Computed values

r2SCAN gives YPt$_{4}$In (space group No. 216) a K$_{0}$ of 178 GPa.
r2SCAN predicts that NbP$_{3}$O$_{9}$ (space group No. 9) has an elastic constant C$_{46}$ of 12.5 GPa.
r2SCAN gives Ru$_{2}$FeAl (space group No. 123) a plasma frequency ω$_{p}$ of 3.21 eV, a Fermi-surface rms average of v$_{F}$ of 2.78 ×10⁵ m/s, an interconnect figure of merit ρλ of 15.1 ×10⁻¹⁶ Ω m², an ω$_{p}$,min of 2.77 eV, a largest principal value of ω$_{p}$ of 3.41 eV and a figure of merit ρλ along the optimal transport axis of 13.2 ×10⁻¹⁶ Ω m².
r2SCAN+rVV10 gives Bi2MgSe4 (space group R-3m) a calculated spin-orbit-corrected direct band-gap energy of 0.37 eV.
r2SCAN gives SrCu$_{2}$Sb$_{2}$ (space group No. 129) a bare Drude plasma energy of 4.71 eV, a lowest of the three principal unscreened plasma energies of 2.50 eV, a lowest bulk plasmon energy of 13.47 eV, a solar energy absorption of an opaque layer of 49 %, a daylight transmittance of a 10 nm film of 34 % and a width of the hyperbolic region of 0.53 eV.
r2SCAN predicts that Sr$_{2}$RhSn$_{8}$ (space group No. 123) has a bare Drude plasma energy of 3.44 eV, a lowest of the three principal unscreened plasma energies of 2.65 eV, a lowest bulk plasmon energy of 13.23 eV, a −ε$_{1}$/ε$_{2}$ at 633 nm of 0.74, a solar energy absorption of an opaque layer of 27 % and a daylight transmittance of a 10 nm film of 18 %.
r2SCAN+rVV10 gives CsNa$_{2}$Sn$_{2}$Cl$_{7}$ (space group No. 44) a distance to the convex hull of 40 meV per atom, an atomisation energy per atom of 3.30 eV per atom, a density ρ of 3.19 g/cm3 and a formation energy E$_{f}$ calculated with spin–orbit coupling (SOC) of -1.702 eV per atom.
r2SCAN predicts that LaRhIrAl$_{5}$ (space group No. 44) has an ε′(633 nm) of -4.0 and an imaginary permittivity ε″ at 633 nm of 15.
r2SCAN gives Sr$_{6}$Rh$_{5}$O$_{15}$ (space group No. 155) an electron effective mass in the ab plane of 35 mₑ and an electron mass parallel to the c-axis of 18 mₑ.
r2SCAN gives NbNiP2 (space group P63/mmc) an electric field gradient V$_{zz}$ at Nb of -3.44 ×10²¹ V/m², a η of the EFG at Nb of 0.00, a Nb quadrupolar coupling constant C$_{Q}$ (absolute value) of 26.6 MHz, a frequency of the uppermost Nb NQR line of 4.44 MHz, an electric field gradient V$_{zz}$ at Ni of -1.29 ×10²¹ V/m² and a η of the EFG at Ni of 0.00.
r2SCAN predicts that HfZrNi6 (space group P63/mmc) has a Bader volume averaged over Hf sites of 12.2 Å^3, a Bader volume averaged over Zr sites of 11.9 Å^3 and a Bader volume averaged over Ni sites of 12.9 Å^3.
r2SCAN gives KPb$_{2}$OsO$_{6}$ (space group No. 14) a DOS at the Fermi level of 0.17 per eV per atom.
r2SCAN predicts that BaMg2PdAl (space group P4/mmm) has a bare Drude plasma energy of 2.71 eV, a lowest of the three principal unscreened plasma energies of 2.59 eV, a lowest bulk plasmon energy of 10.23 eV, a solar energy absorption of an opaque layer of 52 %, a daylight transmittance of a 10 nm film of 23 % and a width of the hyperbolic region of 0.00 eV.
r2SCAN shifted to the HSE06 gap gives CsMoO$_{2}$(PO$_{4}$) (space group No. 70) a real part of the refractive index for E ∥ a at 589 nm of 1.86, a refractive index along the b axis at 589 nm of 1.86 and a refractive index for 589 nm light polarised parallel to the c-axis of 1.94.
r2SCAN gives NiScPa$_{2}$S$_{5}$ (space group No. 36) a J$_{s}$ of 0.020 T and a degree of spin polarisation at the Fermi energy of 16 %.
r2SCAN+rVV10 predicts that K$_{2}$TlSnCl$_{5}$ (space group No. 36) has a potassium 3p occupation number per atom of 6.0, a mean energy of the filled potassium 3p states measured from the valence band edge of -13.02 eV, a thallium 6s occupation number per atom of 1.9, a mean energy of the filled thallium 6s states measured from the valence band edge of -4.03 eV, a thallium 6p occupation number per atom of 0.8 and a tin 5s occupation number per atom of 1.9.
r2SCAN shifted to the HSE06 gap predicts that Na$_{2}$BiNpO$_{6}$ (space group No. 14) has a long-wavelength refractive index of 2.36, an optical permittivity ε$_{opt}$ of 5.58, a n at 589 nm of 2.58, a zero-frequency electronic birefringence Δn(0) of 0.017, a birefringence at 589 nm of 0.041 and a direct absorption onset at α = 1 μm⁻¹ of 2.61 eV.
r2SCAN predicts that La$_{6}$Mg$_{23}$Ge (space group No. 225) has a lanthanum 5d occupation number per atom of 2.8, a centroid of the occupied La 5d PDOS (E$_{F}$ = 0) of -1.23 eV, a lanthanum 4f occupation number per atom of 0.1, a centroid of the occupied La 4f PDOS (E$_{F}$ = 0) of -0.87 eV, a germanium 4s occupation number per atom of 1.4 and a centroid of the occupied Ge 4s PDOS (E$_{F}$ = 0) of -7.64 eV.
r2SCAN+rVV10 predicts that MnTi5Te10 (space group P-1) has a Mn 3d PDOS at E$_{F}$ (states/eV/Mn atom) of 0.27, a Ti 3d PDOS at E$_{F}$ (states/eV/Ti atom) of 1.22, a Te 5s PDOS at E$_{F}$ (states/eV/Te atom) of 0.006 and a Te 5p PDOS at E$_{F}$ (states/eV/Te atom) of 0.14.
r2SCAN gives Sc$_{2}$MgPt$_{4}$Al (space group No. 123) a ρλ figure of merit along the worst transport axis of 62.9 ×10⁻¹⁶ Ω m².
r2SCAN gives YPd$_{2}$Zn$_{2}$ (space group No. 11) a K$_{0}$ of 94 GPa.
r2SCAN gives Mg3Ir2Si3 (space group Pnma) an Ir 5d PDOS at E$_{F}$ (states/eV/Ir atom) of 0.26 and a Si 3p PDOS at E$_{F}$ (states/eV/Si atom) of 0.30.
r2SCAN+U+rVV10 gives Rb$_{2}$NiBr$_{4}$Cl$_{2}$ (space group No. 139) a formation energy per atom of -1.15 eV per atom.
r2SCAN+rVV10 shifted to the HSE06 gap predicts that ScBr$_{2}$Cl (space group No. 12) has a principal refractive index at 589 nm (axis inclined 37° to c) of 1.95, a refractive index along the b axis at 589 nm of 1.99 and an index of refraction at 589 nm along a principal axis tilted 18° from a of 2.04.
r2SCAN predicts that La6CoZn2 (space group P-62m) has a reflectance at 450 nm of 64 %, a reflectance at 550 nm of 69 %, a reflectance at 633 nm of 69 % and a reflectance at 650 nm of 69 %.
r2SCAN+rVV10 shifted to the HSE06 gap gives Rb$_{3}$AsSe$_{4}$ (space group No. 62) a calculated optical absorption onset relative to E$_{g}$ of 0.23 eV, a direct absorption onset at α = 10 μm⁻¹ of 2.70 eV, an α$_{dir}$(589 nm) of 0.00 per μm and an ideal solar cell efficiency for a 0.5 μm thick absorber with direct absorption only of 10.7 %.
r2SCAN predicts that Sr$_{2}$CuNiN$_{2}$ (space group No. 47) has a reflectance at 450 nm of 26 %, a reflectance at 550 nm of 26 %, a reflectance at 633 nm of 26 % and a reflectance at 650 nm of 27 %.
r2SCAN predicts that Mg$_{2}$Pd$_{8}$Bi (space group No. 71) has a NN Pd–Bi separation of 2.63 angstrom, a NN Mg–Pd separation of 2.68 angstrom and a Pd–Pd nearest-neighbor distance of 2.71 angstrom.
r2SCAN gives Y$_{3}$MgPd$_{2}$ (space group No. 123) a ρλ figure of merit along the worst transport axis of 17.3 ×10⁻¹⁶ Ω m².
r2SCAN gives Ir$_{3}$Cu (space group No. 166) a bare Drude plasma energy of 7.74 eV, a lowest of the three principal unscreened plasma energies of 6.31 eV, a −ε$_{1}$/ε$_{2}$ at 633 nm of 0.91, a solar energy absorption of an opaque layer of 22 %, a daylight transmittance of a 10 nm film of 14 % and a width of the hyperbolic region of 0.00 eV.
r2SCAN gives Sr3W2O9 (space group R-3c) an electric field gradient V$_{zz}$ at Sr of -0.97 ×10²¹ V/m², a η of the EFG at Sr of 0.85, a Sr quadrupolar coupling constant C$_{Q}$ (absolute value) of 7.16 MHz, a frequency of the uppermost Sr NQR line of 1.12 MHz, an electric field gradient V$_{zz}$ at W of 24.3 ×10²¹ V/m² and a η of the EFG at W of 0.00.
r2SCAN gives CoGa (space group C2/m) a Bader partial charge averaged over Co sites of -0.27 e and a Bader partial charge averaged over Ga sites of 0.27 e.